First-principles data

We ran r²SCAN+U on CoGaF5 in C2/c and found that its Néel temperature T_N is 2.8 K, its mean-field ordering temperature is 7.5 K, its paramagnetic Curie–Weiss temperature is -11 K, its bandwidth of spin-wave excitations is 1.5 meV, its max. magnon speed is 0.78 km/s and its spin-wave velocity along the slowest direction is 0.14 km/s.
When OsYLi4O6 in C2 is calculated with DFT (r2SCAN), the Néel temperature T_N is 12 K, the mean-field ordering temperature is 19 K, the paramagnetic Curie–Weiss temperature is -29 K, the bandwidth of spin-wave excitations is 3.8 meV, the max. magnon speed is 2.4 km/s and the spin-wave velocity along the slowest direction is 0.90 km/s.
We ran r²SCAN+rVV10 on OsRb2Br6 in I4/mmm and found that its Néel temperature T_N is 85 K, its mean-field ordering temperature is 111 K, its paramagnetic Curie–Weiss temperature is -111 K, its bandwidth of spin-wave excitations is 29 meV, its max. magnon speed is 22 km/s and its spin-wave velocity along the slowest direction is 16 km/s.
We ran r²SCAN+U on Rb2HgNiF6 in Fm-3m and found that its Néel temperature T_N is 11 K, its mean-field ordering temperature is 24 K, its paramagnetic Curie–Weiss temperature is -56 K, its bandwidth of spin-wave excitations is 11 meV, its max. magnon speed is 7.1 km/s and its spin-wave velocity along the slowest direction is 2.4 km/s.